rev-vdW-DF2 gives NO adsorbed on Ru(0001) already carrying 2.9 CH2CHCH2 adsorbates per square nanometre (1.02 nm² cell) a minimum adsorbate–surface N–Ru distance of 2.02 angstrom and a N–O bond length in the adsorbate of 1.25 angstrom.
ωB97M-V/SMD//B3LYP-D4 predicts that the first transition state in the aqueous cleavage of the Si-C bond of Si(OH)-CH2 at a corner of the cage Si4(CH2)6, whose other corners bear H (a cluster model of SiC) by acid hydrolysis with H3O⁺ (3 further explicit waters, etchant at 1 mol/L, dissociative path; at this point: Si-C breaks and 3 H transfers) has a bond order (Wiberg) of the Si–C linkage to the departing fragment of 0.46, an IAO-derived charge of the silicon center of 1.64 e and a net atomic charge of the leaving C from IAO population analysis of -1.09 e.
DFT-HSE06 predicts that N on O's site near the interface of amorphous HfO2 on amorphous In3GaZn2O8 (0.5 Å into the amorphous In3GaZn2O8 from interface 1, at a site bonded to 1 Ga + 1 Hf + 1 Zn) (remark: one site in one model; a metastable level; the glass itself may hold the carrier; includes a wider rearrangement of the stack; not converged with the cell's size; this method missed its lab check; includes rebonding) has a vertical transition level relative to the a-In3GaZn2O8 valence band maximum, q = +2 → +3 of -0.12 eV, a lattice relaxation energy following the vertical +2 → +3 transition of 1.77 eV and a ΔQ (+3/+2) of 31.0 amu^½ Å.
HSE06 on r²SCAN geometries gives an In atom (bonded to 6 O; 3.83 Å from the defect) at an O vacancy holding two H (charge 0; as two H on metals; the missing O was bonded to 3 In; nearest metals In at 2.0 Å, In at 2.1 Å, In at 2.2 Å, In at 3.3 Å and Zn at 3.3 Å) in amorphous In-Zn oxide (In:Zn = 5:1) (remark: such values missed their lab check, which had only other elements; a learned potential made the glass) a ¹¹⁵In NQCC (C_Q) of -336 MHz.
r²SCAN ΔSCF gives the metal atom (of those within 4 Å) whose 1s level changes most at an O vacancy (charge +2) in amorphous In-Ga-Zn-O (In:Ga:Zn = 4:1:1) (remark: not checked against measurements; a learned potential made the glass; without the cell's charged background, about 0.2 eV higher per unit of positive charge; most sites include a lasting rearrangement of the glass) an In 3d BE shift vs. the defect-free film's In mean (average of 22 In sites) of 0.42 eV, a minimum In 3d core-level binding-energy shift over 22 In sites (relative to the In mean in the defect-free film) of -0.64 eV and an In 3d BE shift vs. the defect-free film's In mean (highest of 22 sites occupied by In) of 0.89 eV.
DFT-r2SCAN predicts that MgZnO2 (Pmc2₁) containing 6.6×10²⁰ cm⁻³ W dopants on Mg sites (W occupancy of 3.12% of the Mg sites) (ordered alloy, periodic array of neutral dopants, at the undoped r2SCAN lattice, site symmetry m, no spin-orbit coupling) (remark: the same calculation in HSE06 missed its lab check; another form is close in energy, and other methods may prefer it) has an a-axis optical mass m*_opt (undoped host, rigid bands, same electron concentration) of 0.429 m0, an optical effective mass along b of the undoped host in the rigid-band approximation at the same electron concentration of 0.448 m0 and an electron optical mass parallel to c for the rigid-band host at equal carrier concentration of 0.439 m0.
rev-vdW-DF2 on r²SCAN+rVV10 geometries predicts that one Kr atom on free-standing graphene with a 16-atom hole (four rings, fused as in pyrene) whose 10 rim atoms are replaced by O (remark: r2SCAN+rVV10 missed its lab check on the few such cases measured) has an E_ads (physisorption, negative = bound) of -0.105 eV.
rev-vdW-DF2 gives adsorbed atomic H on Al-terminated RuAl(100) precovered with CO at 11.2 × 10¹⁴ cm⁻² (1.07 nm² cell) (remark: this method missed its lab check on clean surfaces; an adsorbed state may be short-lived) an E_form (ref. H2(g)) of -0.19 eV and a weakening of adsorption relative to the clean surface (positive if weaker) of 0.00 eV.
r²SCAN+rVV10 predicts that the aluminum interstitial (Al_i) in tetragonal ordered Mg0.5Zn0.5Se (P-4m2, tetragonal) (an ordered alloy) has a Bader charge of the Al atom in charge state +3 of 2.25 e, a Bader charge of the Al atom in charge state +1 of 0.74 e, a Bader charge of the Al atom in charge state 0 of 1.24 e and a Bader charge of the Al atom in charge state -1 of 0.93 e.
PBEsol on HSE06 geometries gives the gold–bismuth complex (AuSi–BiSi) in diamond cubic elemental silicon (Fd-3m, cubic) (charge -1, spin 1/2, about C1 symmetry, nucleus: Si with 3 Si at 2.32 to 2.36 Å and 1 Au at 2.37 Å, 3.91 Å from the atom with the most spin) (remark: the isotropic part lacks core polarization) a ²⁹Si a_iso of -54.7 MHz and a ²⁹Si anisotropic HFCC A_aniso (A∥ = A_iso + 2A_aniso) of -15.4 MHz.
r²SCAN+rVV10 predicts that the reaction WCl5 → WCl4* + Cl* (dissociative adsorption) on bare Al(111) facet (1.10 nm² cell) (remark: this method missed its lab check on barriers) has an activation barrier relative to the adsorbed state of 0.15 eV, a TS energy vs. separated reactants of -2.75 eV and a backward reaction barrier of 0.46 eV.
DFT-r2SCAN gives molybdenum-site palladium (PdMo) in tetragonal moly disilicide (MoSi2) (I4/mmm, tetragonal) a Bader charge on Pd of -0.63 e, a local magnetic moment on Pd of 0 Bohr magnetons, a relaxation volume of 2.2 Å^3, a d_min(Pd-Si) of 2.64 angstrom and a d_min(Pd-Mo) of 3.22 angstrom.